DFT results

Task: estimate the vdW-DF3-opt2 result for CO$_2$ (Pbcn, no. 60) (at 2 GPa).
Answer: computed band gap E$_g$ 6.53 eV

Q: What does HSE give for monoclinic Pb₃SnSeSTe₂ (Pm) (ordered, space group Pm, 20% unlike pairs)?
A: The volume per atom is 30.8 Å³ per atom.